1. otherwise H-capped GaN(0001) (in-plane strain ε = +1.5%), reaction NH2* + H* → NH3(g) (recombinative desorption) at two neighbouring top atoms (Ga-NH2 and Ga-H), fractional H surface coverage 0.75, slab supercell with 1.08 nm² surface area per side: rev-vdW-DF2//r²SCAN+rVV10 (remark: not checked against measurements) reaction energy to the separated products 2.34 eV, surface reaction energy excluding product desorption 0.62 eV, desorption energy E_des (gaseous product) 1.71 eV